DFT results

WC gives a (110)-oriented surface of tungsten (W) (9.0 Å thick film) a calculated band gap of 0.00 eV. Experiment gives bulk W (Im-3m) a band gap of 0 eV (a metal, no gap). DFT (r2SCAN) gives tetragonal RuNi in P4/mmm, no. 123 an electronic DOS in a window of about ±0.2 eV centered on the Fermi energy of 1.187 states/eV per atom and an average Fermi velocity of 4.258 10⁵ m/s. PBE+D3(BJ) predicts that a neutral Sn interstitial in HfSnS3Se in P3m1 (24-atom cell, from the pure elements) has a defect formation enthalpy ΔHf of 1.27 eV. DFT (LDA) predicts that trigonal Sn2CuPt(10-10) surface in P-3m1, no. 164 (3.5 Å thick film) has a γ_surf of 1.04 J/m^2. vdW-DF-cx gives W2CrMoO12 in Imm2 a calculated band gap of 0.29 eV. HSEsol gives a 2D sheet of Pt2Sn2S4Te3Se (remark: doubtful: the step to a band edge, which was taken from another method's bands, may not hold here) a conduction band minimum below the vacuum level of 4.93 eV. DFT (r2SCAN) predicts that hexagonal Pd2As(10-10) surface (17.3 Å thick film) has an average nearest-neighbor distance ⟨dNN⟩ of 2.503 Å, a z_max − z_min of the slab's atomic positions of 15.51 Å and a minimum atomic pair distance r_min of 2.407 Å. DFT-PBE gives Y2InAlO6 in R3 (remark: doubtful: it includes the strain energy of another functional's geometry) an E_form of -2.85 eV per atom. DFT-PBEsol gives cubic SnRh(001) surface in P2_13, no. 198 (7.6 Å thick film) (remark: doubtful: it includes the strain energy of another functional's geometry) a γ_surf of 1.20 J/m^2. DFT-PBEsol gives monoclinic Ga2Al2P2AsSb(010) surface in Cm, no. 8 (6.0 Å thick film) a conduction band minimum below the vacuum level of 5.07 eV. DFT (LDA) predicts that rhombohedral InScO3 in R-3, no. 148 (remark: doubtful: it includes the strain energy of another functional's geometry) has an E_form of -2.83 eV per atom. DFT (LDA) predicts that bismuth incorporated on the vanadium sublattice (site 2 of 2) in trigonal VSiC2 in P3m1, no. 156 (12.5% Bi-doped) has an electronic DOS in a window of about ±0.4 eV centered on the Fermi energy of 0.389 states/eV per atom.